ordered Cd₀.₂Zn₀.₈S₀.₆Te₀.₄ (R3m) by MVS -> me* 0.21 m_e
Rb₅HBr₃F (Cm) by optPBE-vdW -> me* 0.76 m_e
ordered AgAlS₀.₅TeSe₀.₅ (C2) by TASK -> me* 0.24 m_e
NaHfZrN₃ (C2/m) by rev-vdW-DF2 (remark: doubtful) -> me* 0.73 m_e
ordered Mg₀.₅Zn₀.₅O (R3m), (0001) plane strained biaxially by -1% by GLLB-SC -> me* 0.33 m_e
ordered Hg₀.₅Mg₀.₅S₀.₂₅Te₀.₅Se₀.₂₅ (Amm2) by HSE06 hybrid DFT -> me* 0.13 m_e
magnesium hafnate (MgHfO₃) (R32) by DFT (PBEsol) -> me* 1.01 m_e
BaHgSe₂ (Amm2) by DFT (PBEsol) -> me* 0.40 m_e
P4Se4Br3Cl (Cm) by TASK -> me* 0.42 m_e
ScAlWO₆ (P-31c) by r2SCAN meta-GGA -> me* 2.36 m_e
Cs₃Rb₂AuSb₂ (R-3m) by r2SCAN meta-GGA -> me* 0.22 m_e
potassium calcium iodide (KCaI₃) (R-3) by r2SCAN meta-GGA -> me* 0.33 m_e
HgBiSbF8 (Cm) by DFT-LDA -> me* 1.51 m_e
CaO₃ (Aea2) by AK13 (remark: doubtful) -> me* 2.57 m_e
Cu2InAlSe2S2 (P1) by HISS -> me* 0.20 m_e
CaSn₂Se₃ (P-3m1) by DFT (PBEsol) (remark: doubtful: the gap is so narrow that the bands may be inverted) -> me* 0.12 m_e